| Crystal | Space group | Case | Theory | Remark | Result |
|---|---|---|---|---|---|
| SnAl₄ | R3̄m | - | PBE+D3(BJ) | - | electronic DOS in a window of about ±0.2 eV centered on the Fermi energy 0.434 states/eV per atom |
| Ru2CoNiAl4 | Cmmm | - | DFT (LDA) | - | electronic DOS in a window of about ±0.2 eV centered on the Fermi energy 0.473 states/eV per atom |
| Mn9Co2ZnO16 | C2 | - | DFT-r2SCAN | - | magnetic moment 0.04 μB/atom |
| Pd₃Nb₂S₈ | Pbam | lattice fixed to that of Pd₃Nb₂Se₈ | optB88-vdW | doubtful: a control may not isolate what it is meant to, or may not be quite as described | hole conductivity effective mass (directional harmonic mean) 0.953 mₑ |
| PbFe₂HfO₆ | R32 | lattice fixed to that of BaFe₂HfO₆ | revTPSS | - | magnetic moment 0.68 μB/atom |
| TiGeSi2O8 | Immm | - | MACE-MPA-0 (machine-learned potential) | without LO-TO splitting | highest optical phonon frequency at Γ 864 1/cm |
| IrCo | R3̄m | - | DFT-PBE | not the ground state | atomic volume 12.9 Å^3/atom |
| TaMnB₂ | Amm2 | lattice fixed to that of VMnB₂ | DFT-r2SCAN | - | magnetic moment 0.44 μB/atom |
| LiGaTi₂O₆ | P4/mmm | - | SevenNet-0 (machine-learned potential) | - | atomic volume 11.4 Å^3/atom |
| B-type Sc2O3 | C2/m | +3% uniaxial strain along [001] | rigid-ion Morse (force field) | - | total energy per atom referenced to zero strain 9.840 meV atom⁻¹; uniaxial stress (tension positive) 4.349 GPa |
| MoVS₃Te | P3m1 | - | DFT (LDA) | - | computed E_g 0.00 eV |
| Hf2ZrTiS8 | - | sheet | DFT-PBE | - | E_vac − E_CBM 5.55 eV |